Simulation summary

LaGdO2 [No. 12] / AM05+U / magnetization M 1.76 μ_B/atom